Calculated properties

r2SCAN+rVV10 predicts that monoclinic As$_4$Ba$_3$Sn$_2$ (C2/c, monoclinic) has an average partial charge on barium by Bader partitioning of 1.37 e, an average partial charge on tin by Bader partitioning of 0.53 e and an average partial charge on arsenic by Bader partitioning of -1.29 e.